First-principles data

Task: estimate the r2SCAN result for the CsCl-type ScRh (110) surface (t$_{film}$ = 11.3 Å).
Answer: surface energy σ 1.7 J m⁻²

Task: estimate the SCAN result for the rhombohedral indium sesquioxide (10$\bar{1}$1) surface (t$_{film}$ = 9.2 Å) (remark: doubtful: it includes the strain energy of another functional's geometry).
Answer: surface energy σ 1.7 J m⁻²